* hexagonal yttrium indium oxide (P6_3cm), vacant Y site (VY), on the 4b lattice site, (x, y, z) = (1/3, 2/3, 0.04): r2SCAN with HSE06 band edges emission FWHM at 300 K for electron capture in charge state -2 0.60 eV
* melilite-type Ba2MgGe2O7, Sb replacing Ge (SbGe): r2SCAN with HSE06 band edges luminescence band width at 300 K for capture of a hole by the defect with charge 0 0.78 eV